When wurtzite AlN with Mg on 25% of the cation sites and Ta on 12.5% of the cation sites ((0001) film at 0% biaxial strain, one quasi-random Al30Mg12Ta6N48 cell) is calculated with r²SCAN+rVV10, the mass per unit volume is 4.369 g/cm^3, the effective polar optical phonon frequency in the plane normal to c is 611 1/cm and the effective polar optical phonon frequency parallel to the c axis is 537 1/cm.

When Bi-doped m-HfO2 (P21/c), 6.25 cat% Bi, with 1.56% compensating O vacancies (stress-free, one quasi-random Hf30Bi2O63 cell) is calculated with r²SCAN+rVV10, the mass per unit volume is 10.147 g/cm^3 and the effective phonon frequency of the polar modes is 335 1/cm.

We ran r²SCAN+rVV10 on wz-AlN:Zn,Zr with 8.33% Zn and 8.33% Zr as percentages of all cation sites ((0001) film at -1% biaxial strain, one quasi-random Al40Zn4Zr4N48 cell) and found that its mass per unit volume is 3.835 g/cm^3, its effective polar optical phonon frequency in the plane normal to c is 641 1/cm and its effective polar optical phonon frequency parallel to the c axis is 542 1/cm.

When polar orthorhombic (Pca21) ZrO2 ((111) film at -2% biaxial strain) is calculated with r²SCAN+rVV10, the mass per unit volume is 6.180 g/cm^3 and the effective phonon frequency of the polar modes is 320 1/cm.

When tetragonal P42/nmc ZrO2 with Si substituting 6.25% of the cations (clamped to the polar phase's (111) plane at +2% biaxial strain, in its own lowest orientation, one quasi-random Zr30Si2O64 cell) is calculated with r²SCAN+rVV10 (remark: the tetragonal cell is distorted, and is tetragonal only on average), the mass per unit volume is 5.813 g/cm^3 and the effective phonon frequency of the polar modes is 270 1/cm.

We ran r²SCAN+rVV10 on tetragonal (P42/nmc) HfO2 with Bi on 12.5% of the cation sites and compensating vacancies on 3.12% of the O sites (stress-free, one quasi-random Hf28Bi4O62 cell) (remark: the tetragonal cell is distorted, and is tetragonal only on average) and found that its mass per unit volume is 10.436 g/cm^3 and its effective phonon frequency of the polar modes is 235 1/cm.

When solid Ga(C7H9O2)3 (C7H9O2 has SMILES CC(=O)C1=C([O-])CCC1) (molecular crystal, space group P21/c, 4 formula units per primitive cell, hypothetical packing copied from the Al analogue) is calculated with rev-vdW-DF2, the dens. is 1.556 g/cm^3 and the length of the crystallographic unique axis is 15.536 Å.

We ran r²SCAN+rVV10 on polar orthorhombic (Pca21) ZrO2 with Pb on 9.38% of the cation sites and compensating vacancies on 4.69% of the O sites (stress-free, one quasi-random Zr29Pb3O61 cell) and found that its mass per unit volume is 6.369 g/cm^3 and its effective phonon frequency of the polar modes is 283 1/cm.

We ran r²SCAN+rVV10 on Ga-doped, O-deficient tetragonal Hf0.5Zr0.5O2 (P42/nmc) with Ga on 12.5% of cation sites and compensating vacancies on 3.12% of O sites (clamped to the polar phase's (001) plane at -2% biaxial strain, in its own lowest orientation, one quasi-random Hf14Zr14Ga4O62 cell) (remark: the tetragonal cell is distorted, and is tetragonal only on average) and found that its mass per unit volume is 8.098 g/cm^3 and its effective phonon frequency of the polar modes is 279 1/cm.

When Gd-doped, O-deficient tetragonal Hf0.5Zr0.5O2 (P42/nmc) with Gd on 6.25% of cation sites and compensating vacancies on 1.56% of O sites (clamped to the polar phase's (001) plane at +3% biaxial strain, in its own lowest orientation, one quasi-random Hf15Zr15Gd2O63 cell) is calculated with r²SCAN+rVV10 (remark: the tetragonal cell is distorted, and is tetragonal only on average), the mass per unit volume is 7.864 g/cm^3 and the effective phonon frequency of the polar modes is 256 1/cm.

When Ta4F20 (solid) (molecular crystal, space group C2/m, 1 formula unit per primitive cell) is calculated with rev-vdW-DF2, the dens. is 5.277 g/cm^3, the length of the crystallographic unique axis is 14.474 Å and the lowest optic mode frequency at the Brillouin-zone centre is 37 1/cm.

We ran r²SCAN+rVV10 on tetragonal (P42/nmc) HfO2 with Ca on 6.25% of the cation sites and compensating vacancies on 3.12% of the O sites (clamped to the polar phase's (111) plane at 0% biaxial strain, in its own lowest orientation, one quasi-random Hf30Ca2O62 cell) (remark: the tetragonal cell is distorted, and is tetragonal only on average) and found that its mass per unit volume is 9.956 g/cm^3 and its effective phonon frequency of the polar modes is 256 1/cm.

We ran PBEsol on rescaled r²SCAN cells on Zr61Ni39, amorphous phase (without spin) (remark: not checked against measurements; a learned potential made the glass) and found that its specific mass is 7.41 g/cm^3.

We ran r²SCAN+rVV10 on Sc-doped m-Hf0.75Zr0.25O2 (P21/c), 6.25 cat% Sc, with 1.56% compensating O vacancies (stress-free, one quasi-random Hf23Zr7Sc2O63 cell) and found that its mass per unit volume is 8.803 g/cm^3 and its effective phonon frequency of the polar modes is 348 1/cm.

We ran rev-vdW-DF2 on crystalline Ga(C6H15N)Br3 (C6H15N SMILES: CCN(CC)CC) (molecular crystal, space group Pna21, 4 formula units per primitive cell, hypothetical packing copied from the Al analogue, an ordered model of a disordered crystal) and found that its dens. is 2.303 g/cm^3, its shortest cell axis length is 7.433 Å, its intermediate lattice parameter is 11.993 Å and its longest lattice parameter is 13.287 Å.

We ran GGA-PBEsol on randomly placed O atoms on C sites in TaC [Fm-3m] (2.9 per 100 lattice sites, or 6% of the C sites) and found that its mass per unit volume is 14.6 g/cm^3 and its ΔV/V_0 vs. the defect-free crystal with equal site count (uncertainty ≥ 0.5 percentage points) is 0.3 %.